First-principles data

## gaseous Co(acac)(CO), name: (acetylacetonato)(carbonyl)cobalt
ωB97X-D3(BJ) results
shortest Co-O distance (center to ligand): 1.909 Å
longest Co-O distance (center to ligand): 2.010 Å
Co-C distance (center to ligand): 1.811 Å
smallest C-Co-O angle: 103 degrees
largest C-Co-O angle: 163 degrees
O-Co-O angle: 95 degrees